bulk AlF3 (R-3c), etch reaction AlF3(s) + HBr(g) → AlF2Br(g) + HF(g) | RPBE//r²SCAN+rVV10 (remark: only r2SCAN+rVV10 has a lab check's verdict) | overall reaction energy, normalised to the number of atoms removed 2.00 eV